Computed values

* SiH<sub>2</sub>(NH<sub>2</sub>)–H species in the aqueous phase, prior to attack on the bond marked by the dash: B3LYP-D4/C-PCM Si–H distance to the leaving group 1.484 angstrom
* the transition state of the gas-phase protolysis SiHCl2F + HF → SiCl2F2 + H2, singlet path: ωB97X-D3(BJ) r_Si–H (breaking bond) 1.66 angstrom, Mayer bond order of the breaking Si–H bond 0.54, r_H–F (breaking bond) 1.18 angstrom, Mayer bond order of the breaking H–F bond 0.38, distance between the Si and F atoms of the bond being made 1.89 angstrom, Mayer bond index for the forming Si-F bond 0.61
* second transition state in the aqueous cleavage of the Si-H bond of SiH2(GeH3)-H (a cluster model of SiGe) by water (helped by NH3), 3 further explicit waters, etchant at 1 mol/L, associative path; at this point: Si-H breaks and H transfer: B3LYP-D4/C-PCM Si–H distance to the leaving group 1.914 angstrom, magnitude of the imaginary wavenumber 1128 cm⁻¹
* protonolysis reaction SiHFI<sub>2</sub>(g) + HF(g) → SiF<sub>2</sub>I<sub>2</sub>(g) + H<sub>2</sub>(g): ωB97X-D3(BJ) length of the reacting Si–H bond in the first reactant 1.47 angstrom, MBO(Si–H) for the reacting bond in the first reactant 0.94, q(Si) (Hirshfeld, reactant 1) 0.33 e, second reactant's reacting H–F bond length 0.93 angstrom, Mayer's bond order for the reacting hydrogen-fluorine bond in the second-listed reactant 0.97
* transition state of the gas-phase protolysis SiH2(N(CH3)2)(OCH3) + CH3OH → SiH(N(CH3)2)(OCH3)2 + H2, on the S = 0 spin surface: ωB97X-D3(BJ) r_Si–H (breaking bond) 1.79 angstrom, Mayer bond order of the breaking Si–H bond 0.48, r_H–O (breaking bond) 1.14 angstrom, Mayer bond order of the breaking H–O bond 0.51, distance between the Si and O atoms of the bond being made 1.85 angstrom, Mayer bond index for the forming Si-O bond 0.64
* the intermediate in the aqueous oxidation of the Si-H bond of Si(SiH3)3-H (a cluster model of silicon) by H2O2, 1 further explicit water, etchant at 1 mol/L, multistep oxidation; at this point: adduct: B3LYP-D4/C-PCM Si–H distance to the leaving group 1.568 angstrom, new Si–O bond length 2.014 angstrom, entering group–reaction centre–leaving group bond angle 171 deg
* the second transition state in the aqueous oxidation of the Si-H bond of Si-H on the dimer of a nine-atom cage cut from Si(100) and capped with H (a cluster model of silicon) by H2O2 with F⁻, 3 further explicit waters, etchant at 1 mol/L, its parts already together, multistep oxidation; at this point: H-O forms, Si-H breaks, O-O breaks and H transfer: B3LYP-D4/C-PCM Si–H distance to the leaving group 1.564 angstrom, magnitude of the imaginary wavenumber 686 cm⁻¹
* second intermediate in the aqueous cleavage of the Si-H bond of Si(OSiH3)(SiH3)2-H (a cluster model of silicon's native oxide) by HF with H3O⁺, 3 further explicit waters, etchant at 1 mol/L, its parts already together, associative path; at this point: adduct: B3LYP-D4/C-PCM Si–H distance to the leaving group 1.479 angstrom, new Si–F bond length 2.012 angstrom, entering group–reaction centre–leaving group bond angle 85 deg
* intermediate in the aqueous oxidation of the Si-H bond of Si(GeH3)3-H (a cluster model of SiGe) by ClO⁻, 3 further explicit waters, etchant at 1 mol/L, multistep oxidation; at this point: adduct: B3LYP-D4/C-PCM Si–H distance to the leaving group 1.491 angstrom, new Si–O bond length 1.974 angstrom, entering group–reaction centre–leaving group bond angle 88 deg
* second intermediate in the aqueous oxidation of the Si-H bond of SiH(NH2)2-H (a cluster model of hydrogen-rich nitride or polysilazane) by H2O2, 3 further explicit waters, etchant at 1 mol/L, multistep oxidation; at this point: adduct: B3LYP-D4/C-PCM Si–H distance to the leaving group 1.483 angstrom, new Si–O bond length 1.764 angstrom, entering group–reaction centre–leaving group bond angle 90 deg
* second transition state in the aqueous cleavage of the Si-H bond of SiH(SiH3)(OH)-H (a cluster model of silicon) by water, 3 further explicit waters, in pure water, associative path; at this point: Si-H breaks and H transfer: B3LYP-D4/C-PCM Si–H distance to the leaving group 1.736 angstrom, magnitude of the imaginary wavenumber 984 cm⁻¹